Computed values

| crystal | space group | system | theory | result |
|---|---|---|---|---|
| NaInO2 | R-3m, No. 166 | (10-14) face | DFT-r2SCAN | ionisation energy 5.27 eV |
| Cd31CmPTe23S8 | Cm | - | r²SCAN+rVV10 | enthalpy of formation -0.58 eV per atom |